* Mg(OH)F in Pnma, No. 62: r2SCAN formation energy per atom -2.62 eV atom⁻¹
* BiSe2 in C2/m, No. 12: optB86b-vdW volume 27.6 A^3/atom